First-principles data

r²SCAN predicts that O6 Se1 Sr3 in P2$_{1}$/c has a Sr-projected mean phonon frequency of 142 1/cm, a Se-projected mean phonon frequency of 325 1/cm and an O-projected mean phonon frequency of 417 1/cm.
r²SCAN gives orthorhombic Ba$_{2}$SiO$_{4}$ in Pnma a Ba-projected mean phonon frequency of 102 1/cm, a Si-projected mean phonon frequency of 586 1/cm and an O-projected mean phonon frequency of 414 1/cm.
r²SCAN gives SrZrGe2O7 in C2 a Sr-projected mean phonon frequency of 140 1/cm, a Zr-projected mean phonon frequency of 229 1/cm, a Ge-projected mean phonon frequency of 302 1/cm and an O-projected mean phonon frequency of 452 1/cm.
r2SCAN+rVV10 predicts that spinel Y2CdSe4 in Fd-3m has an Y-projected mean phonon frequency of 143 1/cm, a Cd-projected mean phonon frequency of 97 1/cm and a Se-projected mean phonon frequency of 138 1/cm.